{"compound": "orthorhombic BaNi2Ge", "space_group": "No. 59", "method": "r2SCAN", "nearest neighbours (Ni–Ge) [Å]": 2.40, "nearest neighbours (Ba–Ni) [Å]": 3.08}
{"compound": "monoclinic KGa2VO6", "space_group": "No. 15", "method": "r2SCAN", "nearest neighbours (V–O) [Å]": 1.70, "nearest neighbours (Ga–O) [Å]": 1.87, "nearest neighbours (K–O) [Å]": 2.67}
{"compound": "hexagonal YNi2Ga3", "space_group": "No. 191", "method": "r2SCAN", "nearest neighbours (Ni–Ga) [Å]": 2.40, "nearest neighbours (Ga–Ga) [Å]": 2.56, "nearest neighbours (Y–Ga) [Å]": 2.96}
{"compound": "rhombohedral Y8IrGe3Te4", "space_group": "No. 166", "method": "r²SCAN+rVV10", "nearest neighbours (Y–Ir) [Å]": 2.83, "nearest neighbours (Y–Ge) [Å]": 2.88, "nearest neighbours (Y–Te) [Å]": 3.14}
{"compound": "monoclinic TlCo2SbCl8", "space_group": "No. 12", "method": "r²SCAN+U+rVV10", "nearest neighbours (Co–Cl) [Å]": 2.21, "nearest neighbours (Sb–Cl) [Å]": 2.63, "nearest neighbours (Tl–Cl) [Å]": 3.23}
{"compound": "trigonal RbGaPH", "space_group": "No. 156", "method": "r2SCAN", "nearest neighbours (Ga–H) [Å]": 1.63, "nearest neighbours (Ga–P) [Å]": 2.40, "nearest neighbours (Rb–H) [Å]": 2.66}
{"compound": "monoclinic V4OF11", "space_group": "No. 5", "method": "r²SCAN+U", "nearest neighbours (V–O) [Å]": 1.76, "nearest neighbours (V–F) [Å]": 1.92}
{"compound": "KMnF3", "space_group": "I4/mcm", "method": "r²SCAN+U", "nearest neighbours (Mn–F) [Å]": 2.10, "nearest neighbours (K–F) [Å]": 2.76}
{"compound": "Zr2B", "space_group": "R-3m", "method": "r2SCAN", "nearest neighbours (B–B) [Å]": 1.85, "nearest neighbours (Zr–B) [Å]": 2.52, "nearest neighbours (Zr–Zr) [Å]": 3.14}
{"compound": "orthorhombic BaErAgSe3", "space_group": "No. 63", "method": "r²SCAN+rVV10", "nearest neighbours (Ag–Se) [Å]": 2.60, "nearest neighbours (Er–Se) [Å]": 2.87, "nearest neighbours (Ba–Se) [Å]": 3.22}
{"compound": "monoclinic VRu", "space_group": "No. 10", "method": "r2SCAN", "nearest neighbours (V–Ru) [Å]": 2.49, "nearest neighbours (V–V) [Å]": 2.51}
{"compound": "C19H14N2O3", "space_group": "P-1", "method": "r²SCAN+rVV10", "nearest neighbours (H–N) [Å]": 1.02, "nearest neighbours (C–H) [Å]": 1.08, "nearest neighbours (C–O) [Å]": 1.22, "nearest neighbours (C–N) [Å]": 1.33, "nearest neighbours (C–C) [Å]": 1.38}
{"compound": "tetragonal Ba7InBi2O2", "space_group": "No. 139", "method": "r²SCAN+rVV10", "nearest neighbours (Ba–O) [Å]": 2.67, "nearest neighbours (Ba–Bi) [Å]": 3.55, "nearest neighbours (Ba–In) [Å]": 3.78}
{"compound": "tetragonal Sc5Co2Sb", "space_group": "No. 140", "method": "r2SCAN", "nearest neighbours (Co–Co) [Å]": 2.27, "nearest neighbours (Sc–Co) [Å]": 2.72, "nearest neighbours (Sc–Sb) [Å]": 3.01}
{"compound": "Sr2ScPd4Sn3", "space_group": "P-4m2", "method": "r2SCAN", "nearest neighbours (Pd–Sn) [Å]": 2.66, "nearest neighbours (Sc–Pd) [Å]": 2.75, "nearest neighbours (Sr–Sn) [Å]": 3.47}
{"compound": "orthorhombic Sr3Ir2Ga3", "space_group": "No. 63", "method": "r2SCAN", "nearest neighbours (Ir–Ga) [Å]": 2.51, "nearest neighbours (Sr–Ga) [Å]": 3.13, "nearest neighbours (Sr–Ir) [Å]": 3.25}